{"formula": "monoclinic zirconium oxide", "sg": "P2_1/c, #14", "case": "Ta-Si pair (Ta_{Zr}–Si_{Zr}), charge 0, spin 1/2, about C1 symmetry, nucleus: O with 3 Zr at 2.08 to 2.14 Å, 2.79 Å from the atom with the most spin", "xc": "HSE06", "remark": "this charge is never the stable one", "isotropic ¹⁷O hyperfine coupling a [MHz]": -46.1, "axial ¹⁷O hyperfine coupling b (A∥ = a + 2b) [MHz]": -4.63, "quadrupole coupling eQVzz/h of ¹⁷O [MHz]": 0.86, "field-gradient asymmetry η": 0.55, "net spin on the atom (in its Voronoi cell) [electrons]": 0.052, "net s spin on the atom (in its PAW sphere) [electrons]": 0.005}
{"formula": "monoclinic hafnium dioxide", "sg": "P2_1/c, #14", "case": "Sn-In pair (Sn_{Hf}–In_{Hf}), charge 0, spin 1/2, about C1 symmetry, nucleus: O with 2 Hf at 2.01 to 2.04 Å and 1 In at 2.20 Å, 2.8 Å from the atom with the most spin", "xc": "PBEsol on HSE06 geometries", "remark": "a lower, rearranged state exists", "isotropic ¹⁷O hyperfine coupling a [MHz]": -2.68, "axial ¹⁷O hyperfine coupling b (A∥ = a + 2b) [MHz]": -9.37, "quadrupole coupling eQVzz/h of ¹⁷O [MHz]": 0.45, "net spin on the atom (in its Voronoi cell) [electrons]": 0.059}